Computed values

monoclinic CsRuO3 (cesium ruthenium oxide) (space group P21/c) was studied in DFT (r2SCAN) (remark: not the ground state; doubtful: it includes the strain energy of another functional's geometry), where its formation energy equals -1.4 eV atom⁻¹.